C10H10F6N2O4 (P21/c, monoclinic) was studied in r²SCAN+rVV10, where its computed direct band gap equals 4.78 eV.
Within DFT-HSE06, KNiFeF6 (P312) is found to have a computed direct band gap of 4.81 eV.
Cl2O3Si2 (R-3, rhombohedral) was studied in DFT-HSE06, where its computed direct band gap equals 7.32 eV and its computed band-gap energy (incl. SOC) equals 7.31 eV.
Ti2IBr3 (Pmn21) was studied in DFT-HSE06, where its computed direct band gap equals 2.64 eV and its computed band-gap energy (incl. SOC) equals 2.54 eV.
Within DFT-r2SCAN, Cs3NaZn2H8 (P-3m1) is found to have a computed direct band gap of 4.17 eV.
CGd2GeO7 (P-1, triclinic) was studied in DFT-HSE06, where its computed direct band gap equals 6.13 eV.
Within DFT-HSE06, ordered K1.5Li0.5NpTe3 (C2/m, monoclinic) is found to have a computed direct band gap of 1.67 eV.
vanadium tetrachloride (P-1, triclinic) was studied in DFT-HSE06, where its computed direct band gap equals 2.12 eV.
Within r²SCAN+U, Li2O6V3 (P1, triclinic) is found to have a computed direct band gap of 0.91 eV.
Within DFT-HSE06, rubidium ditungstate (Pbam, orthorhombic) is found to have a computed direct band gap of 4.21 eV, a computed band-gap energy (incl. SOC) of 3.33 eV and a computed spin-orbit-corrected direct band-gap energy of 4.12 eV.
Ba2NpO6V (Fm-3m, cubic) was studied in DFT-HSE06, where its computed direct band gap equals 1.93 eV.
Within DFT-HSE06, KLiRhF6 (P312) is found to have a computed direct band gap of 2.27 eV.
AsLi2NaO4 (Pmn21, orthorhombic) was studied in DFT-HSE06, where its computed direct band gap equals 6.29 eV and its computed band-gap energy (incl. SOC) equals 6.16 eV.
cesium pentaborate (P21/c, monoclinic) was studied in DFT-HSE06, where its computed direct band gap equals 7.81 eV and its computed band-gap energy (incl. SOC) equals 7.81 eV.
Within DFT-HSE06, K2HgPo (Fm-3m) is found to have a computed direct band gap of 2.01 eV, a computed band-gap energy (incl. SOC) of 1.46 eV and a computed spin-orbit-corrected direct band-gap energy of 1.46 eV.
Within DFT-HSE06, Au2Ca3Mg2P4 (P-3m1, trigonal) is found to have a computed direct band gap of 0.15 eV, a computed band-gap energy (incl. SOC) of 0.16 eV and a computed spin-orbit-corrected direct band-gap energy of 0.16 eV.